DFT results

r2SCAN + spin-orbit coupling predicts that AgCdInS3 [Cm, #8] has a SOC-induced valence-band spin splitting of 2 meV, a coefficient α of the SOC-induced valence-band spin splitting of 0.17 eV Å, a spin splitting of the conduction band of 0.00 meV and a conduction-band spin-splitting coefficient α of 0.07 eV Å.

r2SCAN + spin-orbit coupling predicts that Sr3PbH2 [Cmcm, #63] has a SOC-induced valence-band spin splitting of 0.00 meV, a coefficient α of the SOC-induced valence-band spin splitting of 0.00 eV Å, a spin splitting of the conduction band of 0.00 meV and a conduction-band spin-splitting coefficient α of 0.00 eV Å.

r2SCAN + spin-orbit coupling gives InNbO4 [Cmcm, #63] a SOC-induced valence-band spin splitting of 0.00 meV, a coefficient α of the SOC-induced valence-band spin splitting of 0.00 eV Å, a spin splitting of the conduction band of 0.00 meV and a conduction-band spin-splitting coefficient α of 0.00 eV Å.

r2SCAN + spin-orbit coupling predicts that SrP2TeO8 [P21/c] has a SOC-induced valence-band spin splitting of 0.00 meV, a coefficient α of the SOC-induced valence-band spin splitting of 0.00 eV Å, a spin splitting of the conduction band of 0.00 meV and a conduction-band spin-splitting coefficient α of 0.00 eV Å.

r2SCAN + spin-orbit coupling predicts that Sr3GaP3 [Pnma, #62] has a SOC-induced valence-band spin splitting of 0.00 meV, a coefficient α of the SOC-induced valence-band spin splitting of 0.00 eV Å, a spin splitting of the conduction band of 0.00 meV and a conduction-band spin-splitting coefficient α of 0.00 eV Å.

r2SCAN + spin-orbit coupling predicts that Cs4Ga2S5 [P-1, #2] has a SOC-induced valence-band spin splitting of 0.00 meV, a coefficient α of the SOC-induced valence-band spin splitting of 0.00 eV Å, a spin splitting of the conduction band of 0.00 meV and a conduction-band spin-splitting coefficient α of 0.00 eV Å.

r2SCAN + spin-orbit coupling gives Ba3Ga4O9 [P-1, #2] a SOC-induced valence-band spin splitting of 0.00 meV, a coefficient α of the SOC-induced valence-band spin splitting of 0.00 eV Å, a spin splitting of the conduction band of 0.00 meV and a conduction-band spin-splitting coefficient α of 0.00 eV Å.

r2SCAN + spin-orbit coupling gives Sc(NO3)3 [P21/c] a SOC-induced valence-band spin splitting of 0.00 meV, a coefficient α of the SOC-induced valence-band spin splitting of 0.00 eV Å, a spin splitting of the conduction band of 0.00 meV and a conduction-band spin-splitting coefficient α of 0.00 eV Å.